First-principles data

When amorphous In-Ga-Zn oxide (In:Ga:Zn = 1:4:1) is calculated with HSE06 (remark: a learned potential made the glass; not checked against measurements), the ⟨m<sub>e</sub>*⟩ is 0.285 mₑ.
When H2O adsorbed on a full inhibitor layer of aniline (bound by aniline + OH* → C6H6N* + H2O; 4.5 per nm²) on amorphous Al2O3 with 7.2 OH per nm² (1.11 nm² cell) is calculated with transition-state theory on r2SCAN+rVV10 (remark: this method missed its lab check on layers' densities and losses; one patch of a glass that a learned potential made; the slab has a lower form), the Arrhenius parameter E<sub>a</sub> of molecular desorption at 250 °C is 0.90 eV, the base-10 logarithm of the Arrhenius A factor for non-dissociative desorption in s⁻¹ at 250 °C is 16.9, the log10(k<sub>des</sub>/s⁻¹) for molecular desorption at 150 °C is 6.1, the log10(k<sub>des</sub>/s⁻¹) for molecular desorption at 250 °C is 8.2, the log10(k<sub>des</sub>/s⁻¹) for molecular desorption at 350 °C is 9.6 and the log10(k<sub>des</sub>/s⁻¹) for molecular desorption at 450 °C is 10.6.